Calculated properties

formula  symmetry  theory  width of the spectral range with hyperbolic behavior [eV]  C*  lightness index L*  a* (+ red, − green)  CIELAB yellow-blue coordinate b*  smallest principal plasma frequency ħω_p [eV]
SnPdLi2  F-43m  r2SCAN  0.00  47  92  -8  46  7.32
Ti4CN3  R-3m  r2SCAN  0.00  13  61  13  3  5.56
Al2Rh13  P-1  r2SCAN  0.00  3  90  1  3  2.71
MoSnO4  P2_1/c  r2SCAN  0.25  11  41  2  -10  0.07